Computed values

LAK predicts that Ca4Ir2Pt2C3N in Fmmm (remark: doubtful: it includes the strain energy of another functional's geometry) has an E_f of -0.52 eV per atom.
DFT (PBEsol) gives NaBi2TaO6 in R3 (+1.5% biaxial strain in the (10-10) plane) a V/N of 14.5 A^3/atom.
PET-MAD-S 1.6 (machine-learned potential) gives hexagonal V-Ru-Ir compound V2Ru3Ir3 in No. 187 a lowest zone-centre optic mode frequency (negative when imaginary) of 74.98 cm^-1.
hybrid DFT (HSE06) gives rhombohedral Rh-Pt-Ni-Al compound Rh2PtNiAl4 in No. 166 (under +4.5% shear between [1-100] and [0001]) a computed band-gap energy of 0.00 eV.
DFT (PBEsol) predicts that tetragonal calcium palladium nickel phosphide CaPdNiP2 in No. 119 (ε = +3.6% along [001], all other strain components zero) has a lowest zone-centre optic mode frequency (negative when imaginary) of 87.77 cm^-1.
DFT (r2SCAN) gives YScHf in I4mm a computed band-gap energy of 0.00 eV.
DFT (PBEsol) predicts that cubic barium zirconium platinum oxide Ba2ZrPtO6 in No. 225 has a bulk modulus B of 176 GPa.
hybrid DFT (HSE06) gives hexagonal cerium palladium arsenide CePdAs in No. 194 a computed band-gap energy of 0.00 eV.